First-principles data

ordered Ba₀.₅Sr₀.₅TiO₃ (Pm, monoclinic), neutral Sr_Ti center, relative to the pure elements, supercell of 30 atoms
functional: MACE-MPA-0+D3(BJ) (machine-learned potential)
E_form: 7.50 eV

Ge₂SiN₄ (I4̄2d, tetragonal), neutral Va_Si center, relative to the pure elements, supercell of 28 atoms
functional: DFT-PBE
E_form: 9.97 eV

NbMoS2Se2 (P-6m2), neutral Se vacancy, 24-atom cell, from the pure elements
functional: optB88-vdW
remark: doubtful: it includes the strain energy of another functional's geometry
E_form: 2.69 eV

L21 InAu₂Lu, neutral Lu_Au center, relative to the pure elements, supercell of 32 atoms
functional: MACE-MPA-0 (machine-learned potential)
E_form: 1.10 eV

rutile-type CaBr₂ (P4₂/mnm, tetragonal), neutral Cuᵢ center, Br-rich environment, 24 atoms per supercell
functional: DFT-PBE
remark: doubtful: it includes the strain energy of another functional's geometry
E_form: 3.20 eV

Sb₂SeTe₂ (P1, triclinic), neutral Seᵢ center, relative to the pure elements, supercell of 30 atoms
functional: DFT-PBE
E_form: 0.82 eV

ordered In₀.₆Ga₀.₂Al₀.₂N (R3m, rhombohedral), neutral Va_N center (site 3 of 5), relative to the pure elements, supercell of 30 atoms
functional: DFT-PBE
E_form: 3.59 eV

ordered W₀.₂₅Mo₀.₇₅N (P3̄m1, trigonal), neutral Va_N center (next to 3 Mo and 3 W), relative to the pure elements, supercell of 32 atoms
functional: DFT-PBEsol
E_form: 1.55 eV

omega-Zr (P6/mmm), neutral Zr vacancy (14-fold site), 36-atom cell, from the pure elements
functional: DFT-PBE
E_form: 3.06 eV

AuBeSb (Cmc21), neutral Au-on-Sb antisite, 24-atom cell, from the pure elements
functional: MACE-MPA-0 (machine-learned potential)
E_form: 0.64 eV

Cs2NaBiF6 (P4/mmm), neutral Cs vacancy, 30-atom cell, from the pure elements
functional: DFT-PBEsol
E_form: 5.49 eV

ordered CdS₀.₅Se₀.₅ (P3m1, trigonal), neutral Va_Cd center (next to 4 S), relative to the pure elements, supercell of 32 atoms
functional: DFT-r2SCAN
E_form: 4.34 eV

BiAgS₂ (R3̄m, rhombohedral), neutral Ag_Bi center, relative to the pure elements, supercell of 28 atoms
functional: PBE+D3(BJ)
remark: doubtful: it includes the strain energy of another functional's geometry
E_form: 1.79 eV

BeGeCTe (I2₁2₁2₁, orthorhombic), neutral Va_Be center, biaxial ε∥ = +3%, (010) plane in the ordered lattice's basis, cell size 32 atoms, μi at pure-element values
functional: DFT-PBEsol
E_form: 1.73 eV

MoSi₃C₄ (P3m1, trigonal), neutral Si_Mo center, relative to the pure elements, supercell of 32 atoms
functional: MACE-MPA-0 (machine-learned potential)
E_form: 0.27 eV

BiSb₃Se₂Te₄ (Cm, monoclinic), neutral Va_Te center (site 3 of 4), relative to the pure elements, supercell of 30 atoms
functional: PBE+D3(BJ)
E_form: 1.73 eV

AlGaP2 (P3m1), neutral P vacancy (next to 1 Al and 3 Ga), 32-atom cell, from the pure elements
functional: DFT-PBE
remark: doubtful
E_form: 3.26 eV

Si₂CGe (P3m1, trigonal), neutral Si_C center (site 2 of 2), relative to the pure elements, supercell of 32 atoms
functional: DFT-PBE
E_form: -0.14 eV

ordered Ge₀.₄Si₀.₆ (Cm, monoclinic), neutral Va_Ge center (next to 1 Ge and 3 Si), Si-rich environment, 30 atoms per supercell
functional: DFT-PBEsol
E_form: 2.39 eV

HfSTe, neutral Hf vacancy in a sheet, 36-atom cell, from the pure elements
functional: DFT-PBEsol
remark: doubtful
E_form: 4.42 eV

Si5C4Ge (Cm), neutral Si vacancy (site 3 of 5), 30-atom cell, from the pure elements
functional: DFT-PBEsol
E_form: 4.97 eV

2H-SnS2 (P-3m1), neutral Sn-on-S antisite, under +1% of biaxial strain in the (0001) plane, 27-atom cell, Sn-rich
functional: PBE+D3(BJ)
E_form: 1.34 eV

15R-SiC (R3m, rhombohedral), neutral Va_C center (site 1 of 5), Si-rich environment, 40 atoms per supercell
functional: DFT (LDA)
E_form: 3.51 eV

WNbS₄ (P6̄m2, hexagonal), neutral Oᵢ center, relative to the pure elements, supercell of 24 atoms
functional: DFT-PBE
remark: doubtful: it includes the strain energy of another functional's geometry
E_form: 0.27 eV

ordered Zr₀.₅Ti₀.₅S₂ (P3̄m1, trigonal), neutral Va_Zr center, relative to the pure elements, supercell of 24 atoms
functional: PET-OMat-S (machine-learned potential)
remark: doubtful: it includes the strain energy of another functional's geometry
E_form: 8.46 eV

ordered Ge₀.₈Si₀.₂ (C2/m, monoclinic), neutral Va_Ge center (site 2 of 4), Si-rich environment, 30 atoms per supercell
functional: MACE-MPA-0 (machine-learned potential)
E_form: 1.89 eV

Si₂P₂S (Cmc2₁, orthorhombic), neutral Va_P center, relative to the pure elements, supercell of 30 atoms
functional: SevenNet-0 (machine-learned potential)
E_form: 1.54 eV

Ag₃O₄ (P2₁/c, monoclinic), neutral Va_Ag center (site 2 of 2), Ag-rich environment, 28 atoms per supercell
functional: DFT-PBE
remark: doubtful: it includes the strain energy of another functional's geometry
E_form: 2.06 eV

NiAs-type RhTe, neutral Va_Rh center, Rh-rich environment, 32 atoms per supercell
functional: PET-MAD-S 1.6 (machine-learned potential)
E_form: -0.25 eV

Hf₂CN (P4/mmm, tetragonal), neutral Va_Hf center (next to 2 C and 4 N), relative to the pure elements, supercell of 32 atoms
functional: PET-OMAD-S (machine-learned potential)
E_form: 4.68 eV

GaB₅As₆ (Cm, monoclinic), neutral Ga_B center (site 4 of 5), relative to the pure elements, supercell of 36 atoms
functional: PBEsol+D3
remark: doubtful: it includes the strain energy of another functional's geometry
E_form: 0.13 eV

YB₆ (Pm3̄m, cubic), neutral Va_Y center, Y-rich environment, 28 atoms per supercell
functional: DFT-PBEsol
E_form: 3.29 eV